Calculated properties

HfZrTi2N4 (R3m), +2% biaxial strain in the (0001) plane; PET-OMAD-S (machine-learned potential); E(ε) − E(0): 9.933 meV per atom; mean in-plane normal stress in the tension-positive convention: 7.501 GPa